First-principles data

Calculations on the (11-20) surface of Ga2AlAsSb2 (P3m1) (6.4 Å film) with PET-OMAD-S (machine-learned potential) yield a γ$_{surf}$ of 0.56 J/m².